Calculated properties

formula  system  functional  result
one aluminum atom replacing silicon 4.2 Å into CsCl-type RuSi from the (110) facet terminated by ruthenium and silicon  -  rev-vdW-DF2  height of Al relative to the top atomic plane of the clean surface -4.22 Å; deviation of the aluminum atom from the regular lattice position 0.01 Å; distance between Al and the closest Ru atom 2.54 Å; distance between Al and the closest Si atom 2.90 Å; Bader charge on Al 2.03 e; max. host atom displacement 0.05 Å
Al-doped W(110) (one substitutional dopant, site 4.4 Å below the surface)  -  rev-vdW-DF2  height of Al relative to the top atomic plane of the clean surface -4.45 Å; deviation of the aluminum atom from the regular lattice position 0.03 Å; distance between Al and the closest W atom 2.75 Å; Bader charge on Al 1.40 e; max. host atom displacement 0.05 Å
Si-terminated tetragonal MoSi2(112) with Al substituted for one first-layer Si atom  -  rev-vdW-DF2  height of Al relative to the top atomic plane of the clean surface 0.10 Å; deviation of the aluminum atom from the regular lattice position 0.17 Å; distance between Al and the closest Si atom 2.56 Å; distance between Al and the closest Mo atom 2.57 Å; Bader charge on Al 1.16 e; max. host atom displacement 0.09 Å
single Al_Si defect in the first atomic layer of Ni/Si-terminated NiSi(111)  b < a < c setting  rev-vdW-DF2  height of Al relative to the top atomic plane of the clean surface -0.01 Å; deviation of the aluminum atom from the regular lattice position 0.04 Å; distance between Al and the closest Ni atom 2.36 Å; distance between Al and the closest Si atom 2.55 Å; Bader charge on Al 1.40 e; max. host atom displacement 0.09 Å
substitutional Al on the Si site 3.5 Å below the Ni-terminated δ-Ni2Si(100) surface  b < a < c setting  rev-vdW-DF2  height of Al relative to the top atomic plane of the clean surface -3.61 Å; deviation of the aluminum atom from the regular lattice position 0.10 Å; distance between Al and the closest Ni atom 2.35 Å; Bader charge on Al 1.83 e; max. host atom displacement 0.13 Å